Relaxed structures from a DFT study of these cases, among others:
- tricarbonyl(trimethylenemethane)ruthenium adsorbed on a full inhibitor layer of pyridine (bound by pyridine → C5H4N* + ½ H2; 4.2 per nm²) on bare Pt(111)
- the reaction Ru(tmm)(CO)3 → C7H5O3Ru* + H* (by C-H scission; Ru(tmm)(CO)3 = tricarbonyl(trimethylenemethane)ruthenium) at a full inhibitor layer of pyridine (bound by pyridine → C5H4N* + ½ H2; 4.2 per nm²) on bare Pt(111)
- the reaction Ru(tmm)(CO)3 → Ru(tmm)(CO)2* + CO* (Ru(tmm)(CO)3 = tricarbonyl(trimethylenemethane)ruthenium) at a full inhibitor layer of pyridine (bound by pyridine → C5H4N* + ½ H2; 4.2 per nm²) on bare Pt(111)
- the reaction [C5H4N]* + Ru(tmm)(CO)3 → [C5H4N]Ru(tmm)(CO)2* + CO (Ru(tmm)(CO)3 = tricarbonyl(trimethylenemethane)ruthenium) at a full inhibitor layer of pyridine (bound by pyridine → C5H4N* + ½ H2; 4.2 per nm²) on bare Pt(111)
- tricarbonyl(trimethylenemethane)ruthenium adsorbed on a full inhibitor layer of pyridine (bound by pyridine → C5H4N* + ½ H2; 4.2 per nm²), less one molecule per cell, on bare Pt(111)
- the reaction Ru(tmm)(CO)3 → Ru(tmm)(CO)2* + CO* (Ru(tmm)(CO)3 = tricarbonyl(trimethylenemethane)ruthenium) at a full inhibitor layer of pyridine (bound by pyridine → C5H4N* + ½ H2; 4.2 per nm²), less one molecule per cell, on bare Pt(111)
- the reaction Ru(tmm)(CO)3 → C7H5O3Ru* + H* (by C-H scission; Ru(tmm)(CO)3 = tricarbonyl(trimethylenemethane)ruthenium) at a full inhibitor layer of pyridine (bound by pyridine → C5H4N* + ½ H2; 4.2 per nm²), less one molecule per cell, on bare Pt(111)
- the reaction Ru(tmm)(CO)3 → Ru(tmm)(CO)3* (between the inhibitors; Ru(tmm)(CO)3 = tricarbonyl(trimethylenemethane)ruthenium) at a full inhibitor layer of pyridine (bound by pyridine → C5H4N* + ½ H2; 4.2 per nm²), less one molecule per cell, on bare Pt(111)

They can include metastable forms and reference structures, such as a clean host or a free molecule. Learned potentials proposed many of the starting structures, and made any amorphous part.

A slab (C42H34N7O3Pt100Ru), relaxed in r2SCAN+rVV10 with the first 50 atoms held:
187
Lattice="13.878 0 0 -6.939 12.0187 0 0 0 30" pbc="T T F"
Pt 0 1.602 6
Pt 2.776 1.602 6
Pt 5.551 1.602 6
Pt 8.327 1.602 6
Pt 11.102 1.602 6
Pt -1.388 4.006 6
Pt 1.388 4.006 6
Pt 4.163 4.006 6
Pt 6.939 4.006 6
Pt 9.715 4.006 6
Pt -2.776 6.41 6
Pt 0 6.41 6
Pt 2.776 6.41 6
Pt 5.551 6.41 6
Pt 8.327 6.41 6
Pt -4.163 8.814 6
Pt -1.388 8.814 6
Pt 1.388 8.814 6
Pt 4.163 8.814 6
Pt 6.939 8.814 6
Pt -5.551 11.217 6
Pt -2.776 11.217 6
Pt 0 11.217 6
Pt 2.776 11.217 6
Pt 5.551 11.217 6
Pt 1.388 0.801 8.266
Pt 4.163 0.801 8.266
Pt 6.939 0.801 8.266
Pt 9.715 0.801 8.266
Pt 12.49 0.801 8.266
Pt 0 3.205 8.266
Pt 2.776 3.205 8.266
Pt 5.551 3.205 8.266
Pt 8.327 3.205 8.266
Pt 11.102 3.205 8.266
Pt -1.388 5.609 8.266
Pt 1.388 5.609 8.266
Pt 4.163 5.609 8.266
Pt 6.939 5.609 8.266
Pt 9.715 5.609 8.266
Pt -2.776 8.012 8.266
Pt 0 8.012 8.266
Pt 2.776 8.012 8.266
Pt 5.551 8.012 8.266
Pt 8.327 8.012 8.266
Pt -4.163 10.416 8.266
Pt -1.388 10.416 8.266
Pt 1.388 10.416 8.266
Pt 4.163 10.416 8.266
Pt 6.939 10.416 8.266
Pt 1.395 2.388 10.461
Pt 12.48 2.372 10.494
Pt -0.001 4.837 10.465
Pt 2.815 4.811 10.477
Pt 5.538 4.785 10.541
Pt 8.323 4.783 10.529
Pt 11.08 4.817 10.502
Pt -1.412 7.183 10.55
Pt 1.401 7.237 10.497
Pt 4.2 7.248 10.537
Pt 6.963 7.183 10.475
Pt -5.509 9.646 10.503
Pt 0.027 9.604 10.534
Pt 5.532 9.609 10.496
Pt -1.354 12.009 10.528
Pt 1.427 11.988 10.531
Pt 4.181 11.978 10.54
Pt 2.77 0.045 10.639
Pt 4.198 2.371 10.564
Pt 6.913 2.389 10.578
Pt 9.718 2.409 10.567
Pt -4.152 7.231 10.612
Pt -2.783 9.644 10.554
Pt 6.94 11.954 10.64
Pt 2.754 9.626 10.737
Pt 6.997 8.802 12.645
Pt -1.345 3.988 12.724
Pt 1.331 4.062 12.661
Pt 2.846 6.393 12.714
Pt -1.361 8.769 12.737
Pt 0.026 1.631 12.78
Pt 8.337 1.561 12.803
Pt 11.215 1.6 12.792
Pt 6.905 3.851 12.818
Pt 0.017 6.407 12.828
Pt 8.292 6.42 12.849
Pt 0.108 11.11 12.836
Pt 2.702 1.67 12.867
Pt 4.168 4.021 12.866
Pt 9.73 3.964 12.851
Pt 5.583 6.418 12.864
Pt -4.147 8.767 12.915
Pt 4.238 8.798 12.948
Pt -2.689 11.173 12.885
Pt -2.766 6.357 12.957
Pt 1.515 8.771 13.009
Pt 5.727 11.159 12.952
Pt 5.502 1.495 13.091
Pt -5.433 11.236 13.054
Pt 2.861 11.293 13.081
H 7.084 1.703 13.93
C 7.029 6.013 14.462
C 4.763 0.26 14.56
N 11.01 1.181 14.748
N 2.62 2.676 14.703
C 3.492 3.709 14.677
N 6.923 4.659 14.673
C 0.515 6.726 14.69
N 10.086 4.536 14.792
C -3.033 5.659 14.771
C 4.729 9.227 14.783
N -4.578 9.311 14.843
C 10.164 0.13 14.859
N 1.1 7.931 14.881
N 5.428 10.385 14.867
C -5.02 10.591 14.867
C 0.056 11.197 14.9
H 7.577 0.089 15.091
H 3.91 0.633 15.122
H 0.516 10.325 15.341
C -1.331 11.361 15.311
H 12.256 2.611 15.537
H 7.035 7.906 15.476
H 0.997 1.779 15.579
H -0.102 4.893 15.592
C 6.978 6.836 15.612
C 11.574 1.804 15.788
C 1.804 2.479 15.75
H 9.1 3.065 15.84
C 3.674 4.474 15.833
H 4.362 5.307 15.803
C 0.32 5.872 15.777
H -4.231 7.538 15.8
H 6.594 3.035 15.898
C 9.706 3.958 15.935
C 6.731 4.112 15.871
H 3.919 7.573 15.862
C 4.449 8.511 15.947
C -4.489 8.571 15.95
C -2.584 6.187 15.982
H -1.976 7.08 15.967
C 5.849 10.856 16.039
H 6.37 11.798 16.006
C 1.451 8.331 16.109
C -5.15 11.193 16.123
H 1.569 0.224 16.189
H 1.969 9.273 16.177
C 2.85 11.791 16.156
H 2.132 11.009 16.32
C -1.795 10.562 16.374
H -1.289 9.618 16.549
H -2.835 10.596 16.638
C 1.969 3.184 16.922
C 6.842 6.277 16.867
C 2.954 4.168 16.973
C 6.708 4.896 17.013
C 11.255 1.438 17.082
C 0.644 6.3 17.052
C 10.09 4.475 17.161
C -2.966 5.594 17.179
C 1.213 7.556 17.229
C 4.868 9.003 17.174
C -4.73 9.1 17.204
C 5.589 10.187 17.224
C 10.324 0.425 17.258
C -5.017 10.454 17.288
Ru 6.325 0.198 17.359
H 6.825 6.924 17.738
H 1.335 2.968 17.773
C 4.739 1.02 17.912
H 11.704 1.96 17.917
H 3.116 4.733 17.884
H 0.463 5.654 17.904
H 6.581 4.429 17.979
H 9.751 3.992 18.066
H -2.631 6.017 18.12
H -4.647 8.466 18.077
H 4.641 8.457 18.083
C 7.347 1.549 18.166
H 1.48 7.937 18.205
H 5.935 10.607 18.159
H -5.128 10.944 18.249
H 10.017 0.122 18.252
C 0.257 10.869 18.363
O 3.79 1.352 18.494
O 7.981 2.348 18.712
O 0.612 10.138 19.19

A slab (C42H34N7O3Pt100Ru), relaxed in r2SCAN+rVV10 with the first 50 atoms held:
187
Lattice="13.878 0 0 -6.939 12.0187 0 0 0 30" pbc="T T F"
Pt 0 1.602 6
Pt 2.776 1.602 6
Pt 5.551 1.602 6
Pt 8.327 1.602 6
Pt 11.102 1.602 6
Pt -1.388 4.006 6
Pt 1.388 4.006 6
Pt 4.163 4.006 6
Pt 6.939 4.006 6
Pt 9.715 4.006 6
Pt -2.776 6.41 6
Pt 0 6.41 6
Pt 2.776 6.41 6
Pt 5.551 6.41 6
Pt 8.327 6.41 6
Pt -4.163 8.814 6
Pt -1.388 8.814 6
Pt 1.388 8.814 6
Pt 4.163 8.814 6
Pt 6.939 8.814 6
Pt -5.551 11.217 6
Pt -2.776 11.217 6
Pt 0 11.217 6
Pt 2.776 11.217 6
Pt 5.551 11.217 6
Pt 1.388 0.801 8.266
Pt 4.163 0.801 8.266
Pt 6.939 0.801 8.266
Pt 9.715 0.801 8.266
Pt 12.49 0.801 8.266
Pt 0 3.205 8.266
Pt 2.776 3.205 8.266
Pt 5.551 3.205 8.266
Pt 8.327 3.205 8.266
Pt 11.102 3.205 8.266
Pt -1.388 5.609 8.266
Pt 1.388 5.609 8.266
Pt 4.163 5.609 8.266
Pt 6.939 5.609 8.266
Pt 9.715 5.609 8.266
Pt -2.776 8.012 8.266
Pt 0 8.012 8.266
Pt 2.776 8.012 8.266
Pt 5.551 8.012 8.266
Pt 8.327 8.012 8.266
Pt -4.163 10.416 8.266
Pt -1.388 10.416 8.266
Pt 1.388 10.416 8.266
Pt 4.163 10.416 8.266
Pt 6.939 10.416 8.266
Pt 1.39 2.383 10.457
Pt 4.19 2.367 10.538
Pt 12.482 2.367 10.493
Pt -0.001 4.839 10.466
Pt 2.816 4.807 10.471
Pt 5.553 4.752 10.527
Pt 8.333 4.779 10.536
Pt 11.081 4.818 10.504
Pt 1.382 7.247 10.494
Pt 6.979 7.18 10.468
Pt 4.164 7.262 10.489
Pt -5.503 9.635 10.516
Pt 0.023 9.619 10.543
Pt 5.539 9.603 10.495
Pt -1.353 12.006 10.525
Pt 4.181 11.979 10.543
Pt 2.77 0.035 10.636
Pt 8.368 0.001 10.56
Pt 6.925 2.377 10.605
Pt 9.724 2.41 10.578
Pt -1.418 7.186 10.554
Pt -2.78 9.643 10.562
Pt 6.939 11.943 10.639
Pt -4.159 7.225 10.657
Pt 2.743 9.646 10.723
Pt -1.332 3.972 12.722
Pt 1.337 4.05 12.654
Pt 2.83 6.379 12.698
Pt 5.531 6.399 12.705
Pt -1.359 8.772 12.746
Pt 7.001 8.756 12.663
Pt 0.04 1.611 12.778
Pt 11.237 1.578 12.805
Pt 2.713 1.653 12.848
Pt 0.023 6.403 12.833
Pt 0.12 11.14 12.85
Pt 8.341 1.584 12.89
Pt 6.933 3.863 12.853
Pt 4.196 4.003 12.854
Pt 9.769 3.959 12.867
Pt 8.253 6.374 12.908
Pt -4.137 8.74 12.943
Pt 4.233 8.786 12.912
Pt -2.664 11.197 12.9
Pt 5.56 1.504 13.017
Pt -2.751 6.345 12.976
Pt 1.513 8.783 12.993
Pt 5.746 11.129 12.955
Pt -5.417 11.21 13.048
Pt 2.876 11.289 13.094
H 8.3 1.793 14.424
C 4.83 0.361 14.543
N 2.625 2.673 14.679
C 3.509 3.694 14.661
N 7.068 4.584 14.743
C 7.429 5.89 14.657
C 0.553 6.731 14.686
C 4.786 9.134 14.748
N 11.072 1.133 14.762
N 10.154 4.508 14.821
C -2.971 5.634 14.79
C 10.229 0.08 14.878
N 1.138 7.937 14.862
N -4.488 9.347 14.866
N 5.457 10.306 14.862
C -4.995 10.602 14.868
C 0.075 11.211 14.907
H 7.629 0.08 15.105
H 3.982 0.756 15.096
C -1.304 11.442 15.311
H 0.495 10.319 15.35
H 0.99 1.791 15.547
H 12.32 2.564 15.546
H -0.036 4.898 15.607
C 1.806 2.478 15.726
H 7.42 7.743 15.728
C 11.644 1.753 15.799
H 6.423 2.952 15.829
C 3.696 4.451 15.822
H 4.398 5.272 15.798
C 0.387 5.879 15.78
C 7.28 6.676 15.803
H 4.022 7.426 15.774
H 9.177 3.045 15.891
C 6.706 3.998 15.888
H -3.98 7.637 15.863
C 4.543 8.367 15.887
C 9.787 3.936 15.971
C -2.502 6.16 15.995
H -1.885 7.046 15.97
C -4.318 8.65 15.992
C 5.868 10.75 16.047
H 6.352 11.712 16.045
C 1.526 8.338 16.079
H 2.053 9.275 16.126
C -5.167 11.216 16.113
H 1.476 0.228 16.157
C 2.918 11.741 16.176
H 2.186 10.973 16.342
C -1.801 10.703 16.4
H -1.355 9.734 16.596
H -2.835 10.811 16.666
C 1.981 3.169 16.904
C 2.977 4.143 16.961
C 6.944 6.083 17.011
C 0.736 6.313 17.046
C 11.338 1.381 17.095
C 6.681 4.719 17.069
C 4.961 8.829 17.126
C 10.182 4.457 17.191
C -2.871 5.573 17.198
C 1.311 7.567 17.207
C -4.593 9.184 17.236
C 5.64 10.036 17.211
C 10.405 0.369 17.275
C -4.99 10.511 17.294
Ru 6.413 0.274 17.371
H 1.347 2.954 17.754
H 11.792 1.9 17.928
H 3.15 4.695 17.878
H 0.572 5.67 17.904
H 6.875 6.694 17.904
C 4.883 1.174 17.957
H 6.412 4.222 17.991
H 4.755 8.247 18.018
H 9.85 3.976 18.101
H -2.524 5.997 18.134
H -4.452 8.577 18.122
C 7.507 1.553 18.198
H 1.604 7.95 18.175
H 5.975 10.437 18.158
H -5.146 11.008 18.245
H 10.102 0.067 18.271
C 0.279 10.89 18.353
O 3.973 1.558 18.568
O 8.175 2.305 18.769
O 0.594 10.128 19.168

A slab (C35H28N7Pt100), relaxed in r2SCAN+rVV10 with the first 50 atoms held:
170
Lattice="13.878 0 0 -6.939 12.0187 0 0 0 25" pbc="T T F"
Pt 0 1.602 6
Pt 2.776 1.602 6
Pt 5.551 1.602 6
Pt 8.327 1.602 6
Pt 11.102 1.602 6
Pt -1.388 4.006 6
Pt 1.388 4.006 6
Pt 4.163 4.006 6
Pt 6.939 4.006 6
Pt 9.715 4.006 6
Pt -2.776 6.41 6
Pt 0 6.41 6
Pt 2.776 6.41 6
Pt 5.551 6.41 6
Pt 8.327 6.41 6
Pt -4.163 8.814 6
Pt -1.388 8.814 6
Pt 1.388 8.814 6
Pt 4.163 8.814 6
Pt 6.939 8.814 6
Pt -5.551 11.217 6
Pt -2.776 11.217 6
Pt 0 11.217 6
Pt 2.776 11.217 6
Pt 5.551 11.217 6
Pt 1.388 0.801 8.266
Pt 4.163 0.801 8.266
Pt 6.939 0.801 8.266
Pt 9.715 0.801 8.266
Pt 12.49 0.801 8.266
Pt 0 3.205 8.266
Pt 2.776 3.205 8.266
Pt 5.551 3.205 8.266
Pt 8.327 3.205 8.266
Pt 11.102 3.205 8.266
Pt -1.388 5.609 8.266
Pt 1.388 5.609 8.266
Pt 4.163 5.609 8.266
Pt 6.939 5.609 8.266
Pt 9.715 5.609 8.266
Pt -2.776 8.012 8.266
Pt 0 8.012 8.266
Pt 2.776 8.012 8.266
Pt 5.551 8.012 8.266
Pt 8.327 8.012 8.266
Pt -4.163 10.416 8.266
Pt -1.388 10.416 8.266
Pt 1.388 10.416 8.266
Pt 4.163 10.416 8.266
Pt 6.939 10.416 8.266
Pt 5.561 0.001 10.462
Pt 8.355 0.007 10.505
Pt 12.478 2.342 10.546
Pt 1.378 2.389 10.485
Pt 4.181 2.385 10.516
Pt -2.773 4.805 10.512
Pt 0.015 4.829 10.489
Pt 2.827 4.803 10.484
Pt 5.573 4.752 10.536
Pt 8.355 4.801 10.539
Pt 1.383 7.218 10.498
Pt 6.981 7.187 10.479
Pt 4.169 7.255 10.492
Pt -5.504 9.633 10.517
Pt -2.781 9.597 10.501
Pt -0.001 9.59 10.511
Pt 5.554 9.602 10.497
Pt 2.747 0.057 10.629
Pt 7.004 2.403 10.609
Pt 9.737 2.417 10.573
Pt -1.408 7.156 10.59
Pt 2.747 9.619 10.61
Pt 4.182 11.976 10.551
Pt -4.156 7.207 10.66
Pt 6.941 11.95 10.659
Pt -1.282 3.973 12.743
Pt 1.391 4.031 12.685
Pt 2.836 6.387 12.714
Pt 5.528 6.429 12.699
Pt 6.987 8.773 12.688
Pt 5.552 1.528 12.798
Pt 0.093 1.611 12.84
Pt 11.289 1.588 12.849
Pt -1.402 8.79 12.763
Pt -2.705 11.198 12.753
Pt -0.044 11.182 12.755
Pt 8.323 1.506 12.944
Pt 2.783 1.581 12.927
Pt 6.988 3.861 12.887
Pt 9.777 3.913 12.851
Pt 4.237 3.997 12.857
Pt 0.065 6.41 12.915
Pt 8.254 6.368 12.926
Pt -4.132 8.692 12.907
Pt 1.391 8.825 12.887
Pt 4.172 8.817 12.888
Pt 2.713 11.197 12.892
Pt 5.687 11.17 12.937
Pt -2.712 6.315 13.005
Pt -5.452 11.178 13.054
C 9.344 0.563 14.49
N 10.588 1.132 14.695
N 2.759 2.618 14.742
C 3.611 3.67 14.678
C 7.563 5.883 14.713
C 0.649 6.898 14.729
C 4.671 9.235 14.73
N 10.174 4.434 14.799
N 7.115 4.603 14.779
C -2.908 5.529 14.795
N 1.087 8.177 14.8
N -4.272 9.381 14.808
N 5.349 10.404 14.83
C -4.849 10.602 14.835
H 0.675 11.817 15.528
H 1.113 1.786 15.637
C 8.616 0.193 15.661
H 4.467 5.314 15.745
H -3.37 7.806 15.74
C 1.935 2.471 15.791
H 6.434 2.984 15.849
H 9.147 2.975 15.816
C 3.79 4.474 15.81
H 0.344 5.092 15.83
H 3.936 7.525 15.782
H 7.821 7.692 15.837
C 11.141 1.265 15.897
H 12.119 1.734 15.913
C 9.816 3.816 15.926
C 6.765 4.014 15.927
C 0.632 6.132 15.897
C 7.555 6.645 15.887
C 4.478 8.457 15.875
C -3.772 8.791 15.896
H 1.742 9.793 15.894
C -2.371 5.956 16.012
H -1.69 6.793 16.016
C 1.398 8.769 15.956
C 5.876 10.808 15.989
H 6.429 11.734 15.955
H 1.641 0.225 16.13
C -4.876 11.261 16.07
C 9.187 0.332 16.909
C 2.093 3.215 16.942
C 10.48 0.854 17.042
C 3.075 4.205 16.963
C 6.824 4.709 17.121
C 7.203 6.049 17.089
C 0.946 6.729 17.108
C 1.307 8.073 17.149
C 5.006 8.877 17.085
C -3.793 9.406 17.13
C 5.728 10.065 17.147
C 10.282 4.243 17.157
C -2.716 5.317 17.192
C -4.347 10.678 17.207
H 8.627 0.036 17.791
H 1.429 3.05 17.782
H 3.227 4.813 17.848
H 10.955 0.967 18.008
H 6.549 4.213 18.043
H 0.906 6.144 18.022
H 7.226 6.635 18.002
H 4.87 8.27 17.974
H -3.377 8.897 17.99
H 9.966 3.725 18.053
H -2.302 5.663 18.134
H 1.557 8.572 18.076
H 6.173 10.418 18.068
H -4.369 11.219 18.147

A slab (C37H30N6O3Pt100Ru), relaxed in r2SCAN+rVV10 with the first 50 atoms held:
177
Lattice="13.878 0 0 -6.939 12.0187 0 0 0 27.5" pbc="T T F"
Pt 0 1.602 6
Pt 2.776 1.602 6
Pt 5.551 1.602 6
Pt 8.327 1.602 6
Pt 11.102 1.602 6
Pt -1.388 4.006 6
Pt 1.388 4.006 6
Pt 4.163 4.006 6
Pt 6.939 4.006 6
Pt 9.715 4.006 6
Pt -2.776 6.41 6
Pt 0 6.41 6
Pt 2.776 6.41 6
Pt 5.551 6.41 6
Pt 8.327 6.41 6
Pt -4.163 8.814 6
Pt -1.388 8.814 6
Pt 1.388 8.814 6
Pt 4.163 8.814 6
Pt 6.939 8.814 6
Pt -5.551 11.217 6
Pt -2.776 11.217 6
Pt 0 11.217 6
Pt 2.776 11.217 6
Pt 5.551 11.217 6
Pt 1.388 0.801 8.266
Pt 4.163 0.801 8.266
Pt 6.939 0.801 8.266
Pt 9.715 0.801 8.266
Pt 12.49 0.801 8.266
Pt 0 3.205 8.266
Pt 2.776 3.205 8.266
Pt 5.551 3.205 8.266
Pt 8.327 3.205 8.266
Pt 11.102 3.205 8.266
Pt -1.388 5.609 8.266
Pt 1.388 5.609 8.266
Pt 4.163 5.609 8.266
Pt 6.939 5.609 8.266
Pt 9.715 5.609 8.266
Pt -2.776 8.012 8.266
Pt 0 8.012 8.266
Pt 2.776 8.012 8.266
Pt 5.551 8.012 8.266
Pt 8.327 8.012 8.266
Pt -4.163 10.416 8.266
Pt -1.388 10.416 8.266
Pt 1.388 10.416 8.266
Pt 4.163 10.416 8.266
Pt 6.939 10.416 8.266
Pt 8.329 0.007 10.489
Pt 11.129 -0.001 10.539
Pt 1.391 2.402 10.507
Pt 4.19 2.412 10.523
Pt 9.72 2.395 10.517
Pt -2.768 4.804 10.488
Pt 0.016 4.834 10.533
Pt 2.818 4.797 10.519
Pt 8.324 4.817 10.517
Pt -1.375 7.179 10.502
Pt 1.422 7.18 10.513
Pt 6.943 7.181 10.515
Pt -5.518 9.63 10.507
Pt -2.779 9.627 10.484
Pt 0.033 9.595 10.486
Pt 5.548 9.61 10.495
Pt -1.403 12.004 10.524
Pt 6.928 12.011 10.547
Pt 2.803 0.055 10.598
Pt 6.982 2.419 10.602
Pt 12.468 2.389 10.574
Pt 5.549 4.783 10.586
Pt 4.226 7.209 10.591
Pt 9.695 7.231 10.579
Pt 2.781 9.55 10.559
Pt 9.757 4.029 12.736
Pt -1.386 8.776 12.666
Pt 7 8.825 12.695
Pt 2.788 11.178 12.709
Pt 5.573 1.514 12.787
Pt 0.048 1.633 12.824
Pt -1.351 4.028 12.812
Pt 1.366 4.03 12.754
Pt -2.766 6.369 12.791
Pt 2.843 6.374 12.773
Pt 1.454 8.802 12.844
Pt -5.545 11.219 12.789
Pt 0.015 11.169 12.751
Pt 2.795 1.537 12.894
Pt 8.358 1.519 12.908
Pt 11.166 1.658 12.898
Pt 6.981 3.832 12.883
Pt 4.173 3.983 12.916
Pt 0.023 6.407 12.944
Pt 5.608 6.423 12.941
Pt 8.343 6.423 12.904
Pt -4.123 8.766 12.893
Pt -2.74 11.168 12.947
Pt 5.619 11.227 12.873
Pt 4.209 8.807 12.956
C 6.992 6.035 14.492
C 9.068 1.239 14.708
C 3.638 3.477 14.736
N 7.031 4.676 14.721
C 0.16 7.217 14.731
N 0.894 8.354 14.747
N 10.402 1.46 14.791
N 2.996 2.286 14.789
N -3.693 9.344 14.811
C 4.623 9.413 14.773
C -3.012 10.513 14.775
N 5.405 10.521 14.792
H 6.993 7.947 15.487
C 7.024 6.875 15.639
H 1.616 10.021 15.717
H 7.313 0.629 15.769
H 2.029 0.813 15.85
C 1.023 9.122 15.835
H 6.682 11.786 15.787
H 4.901 -0.001 15.945
C 8.37 0.848 15.859
C 11.063 1.37 15.948
H 12.12 1.597 15.899
C 2.531 1.77 15.933
C 7.111 4.139 15.934
C 3.822 4.198 15.923
H 4.321 5.158 15.878
H -1.083 5.921 15.888
C -0.48 6.818 15.909
H -4.454 7.743 15.858
C 6.014 10.941 15.908
H 7.141 3.058 15.977
H 3.679 7.908 15.97
C -3.937 8.69 15.952
C 4.324 8.778 15.985
C -2.577 11.079 15.978
O 10.583 4.55 16.283
C 7.112 6.326 16.902
C -0.365 7.604 17.044
C 0.401 8.768 17.017
C 9.049 0.725 17.06
C 10.413 0.999 17.112
C 2.706 2.438 17.129
C 3.36 3.671 17.117
C 7.16 4.937 17.066
C 5.789 10.313 17.119
C -3.534 9.218 17.166
C 4.902 9.238 17.157
C -2.85 10.432 17.173
C 11.072 4.4 17.302
H -0.428 2.28 17.627
H 0.377 4.593 17.558
H 7.144 6.981 17.767
H -0.886 7.316 17.949
H 0.5 9.405 17.886
H 8.521 0.419 17.957
H 10.972 0.917 18.032
H 2.328 2.005 18.046
H 3.502 4.221 18.041
H 7.228 4.476 18.043
H 6.295 10.668 18.008
H -3.742 8.677 18.08
H 4.691 8.736 18.095
H -2.518 10.865 18.11
C 0.116 4.686 18.606
C -0.683 2.416 18.671
Ru -2.033 4.174 19.059
H 0.466 5.582 19.104
H 12.926 1.524 19.224
C -0.084 3.503 19.379
C 10.358 3.194 19.741
C -2.581 5.882 19.695
O -2.876 6.914 20.1
O 9.489 2.576 20.161
C -0.583 3.712 20.703
H -0.857 2.851 21.3
H -0.255 4.585 21.253

A slab (C37H30N6O3Pt100Ru), relaxed in r2SCAN+rVV10 with the first 50 atoms held:
177
Lattice="13.878 0 0 -6.939 12.0187 0 0 0 27.5" pbc="T T F"
Pt 0 1.602 6
Pt 2.776 1.602 6
Pt 5.551 1.602 6
Pt 8.327 1.602 6
Pt 11.102 1.602 6
Pt -1.388 4.006 6
Pt 1.388 4.006 6
Pt 4.163 4.006 6
Pt 6.939 4.006 6
Pt 9.715 4.006 6
Pt -2.776 6.41 6
Pt 0 6.41 6
Pt 2.776 6.41 6
Pt 5.551 6.41 6
Pt 8.327 6.41 6
Pt -4.163 8.814 6
Pt -1.388 8.814 6
Pt 1.388 8.814 6
Pt 4.163 8.814 6
Pt 6.939 8.814 6
Pt -5.551 11.217 6
Pt -2.776 11.217 6
Pt 0 11.217 6
Pt 2.776 11.217 6
Pt 5.551 11.217 6
Pt 1.388 0.801 8.266
Pt 4.163 0.801 8.266
Pt 6.939 0.801 8.266
Pt 9.715 0.801 8.266
Pt 12.49 0.801 8.266
Pt 0 3.205 8.266
Pt 2.776 3.205 8.266
Pt 5.551 3.205 8.266
Pt 8.327 3.205 8.266
Pt 11.102 3.205 8.266
Pt -1.388 5.609 8.266
Pt 1.388 5.609 8.266
Pt 4.163 5.609 8.266
Pt 6.939 5.609 8.266
Pt 9.715 5.609 8.266
Pt -2.776 8.012 8.266
Pt 0 8.012 8.266
Pt 2.776 8.012 8.266
Pt 5.551 8.012 8.266
Pt 8.327 8.012 8.266
Pt -4.163 10.416 8.266
Pt -1.388 10.416 8.266
Pt 1.388 10.416 8.266
Pt 4.163 10.416 8.266
Pt 6.939 10.416 8.266
Pt 8.333 0.012 10.491
Pt 1.391 2.397 10.505
Pt 4.187 2.403 10.524
Pt 9.727 2.395 10.514
Pt -2.763 4.808 10.485
Pt 0.018 4.831 10.532
Pt 2.816 4.793 10.514
Pt 8.329 4.818 10.509
Pt -1.38 7.179 10.503
Pt 1.4 7.189 10.511
Pt 4.183 7.227 10.527
Pt 6.949 7.182 10.508
Pt -5.516 9.617 10.521
Pt -2.783 9.619 10.485
Pt 0.026 9.605 10.486
Pt 5.556 9.606 10.497
Pt -1.403 12.007 10.525
Pt 4.195 12.016 10.54
Pt 2.798 0.047 10.594
Pt 6.989 2.415 10.606
Pt 12.472 2.386 10.572
Pt 5.551 4.756 10.578
Pt 9.685 7.224 10.628
Pt 2.77 9.569 10.564
Pt 6.933 12.001 10.55
Pt 9.782 4.025 12.725
Pt -1.368 8.78 12.665
Pt 7.002 8.784 12.718
Pt 2.791 11.189 12.719
Pt 5.588 1.544 12.789
Pt 0.053 1.617 12.819
Pt -1.342 4.017 12.81
Pt 1.369 4.02 12.752
Pt -2.731 6.362 12.803
Pt 2.825 6.374 12.758
Pt 5.546 6.413 12.761
Pt 1.448 8.815 12.849
Pt -5.536 11.188 12.794
Pt 0.019 11.186 12.752
Pt 2.798 1.532 12.887
Pt 8.359 1.541 12.908
Pt 11.171 1.649 12.898
Pt 7.003 3.907 12.902
Pt 4.183 3.985 12.928
Pt 0.038 6.403 12.949
Pt -4.097 8.739 12.935
Pt 4.208 8.806 12.93
Pt -2.738 11.182 12.922
Pt 5.626 11.214 12.873
Pt 8.323 6.392 12.959
C 9.067 1.264 14.71
C 3.585 3.49 14.73
C 7.639 5.888 14.735
C 0.243 7.167 14.747
N 10.403 1.473 14.794
N 2.978 2.279 14.782
N 7.242 4.593 14.806
N 0.935 8.331 14.755
N -3.552 9.333 14.825
C 4.691 9.346 14.751
C -2.948 10.544 14.76
N 5.423 10.487 14.785
H 1.671 9.987 15.734
H 7.308 0.658 15.767
H 2.026 0.79 15.833
H 7.715 7.738 15.818
H 6.656 11.787 15.792
H 4.919 0.094 15.879
C 8.365 0.876 15.859
H 12.121 1.596 15.904
C 2.491 1.765 15.918
H 6.605 2.966 15.888
C 3.694 4.237 15.911
H 4.162 5.212 15.865
H -0.86 5.78 15.941
C 7.542 6.672 15.892
H -4.027 7.638 15.892
H 3.859 7.756 15.92
C 4.466 8.653 15.947
C 1.113 9.066 15.859
C 6.034 10.906 15.901
C -2.483 11.135 15.939
C 11.062 1.378 15.952
C 6.909 4.002 15.957
C -0.297 6.704 15.951
C -3.621 8.637 15.967
O 10.624 4.603 16.36
C 9.041 0.748 17.06
C 10.407 1.012 17.114
C 2.601 2.457 17.109
C 3.208 3.714 17.097
C 6.929 4.71 17.146
C 7.213 6.074 17.098
C -0.135 7.458 17.102
C 0.584 8.652 17.065
C 5.054 9.102 17.118
C 5.873 10.231 17.096
C -2.61 10.456 17.14
C -3.17 9.18 17.156
C 11.087 4.429 17.387
H -0.498 2.228 17.775
H 0.404 4.513 17.786
H 0.721 9.262 17.948
H 8.509 0.444 17.956
H 10.962 0.926 18.036
H 2.21 2.025 18.021
H 3.293 4.285 18.016
H 7.167 6.674 18.001
H -0.583 7.12 18.029
H 4.896 8.559 18.044
H 6.378 10.586 17.985
H 6.674 4.21 18.071
H -3.242 8.602 18.068
H -2.25 10.906 18.059
C -0.788 2.357 18.811
C 0.099 4.596 18.822
Ru -2.084 4.161 19.167
H 12.764 1.468 19.338
H 0.463 5.465 19.356
C -0.18 3.409 19.563
C 10.241 3.232 19.774
C -2.578 5.888 19.797
O 9.329 2.648 20.147
O -2.838 6.933 20.192
C -0.73 3.617 20.867
H -1.066 2.758 21.435
H -0.391 4.467 21.446
